At the r²SCAN level, Ca4RhAg (C2/c) shows a volume per atom of 29.2 Å^3/atom.